Compound & Symmetry & System & Method & Result \\
\hline
CsNa$_{2}$LaI$_{6}$ & R3 & - & PET-OMat-S (machine-learned potential) & shear modulus (Hill average) 3.56 GPa; Young's modulus (Hill average) 9.49 GPa; elastic constant C11 14.57 GPa; elastic constant C12 7.71 GPa; elastic constant C13 6.43 GPa; elastic constant C33 14.62 GPa \\
SnS$_{2}$ & Pnnm & - & HISS & volume 26.3 Å³ per atom \\
CdBeZn$_{2}$S$_{4}$ & P3m1 & - & DFT-PBEsol & mean electron effective mass 0.20 electron masses \\
Cd$_{3}$GeI$_{8}$ & R-3m & (0001) plane strained biaxially by +1% & HISS & calculated band gap 2.80 eV \\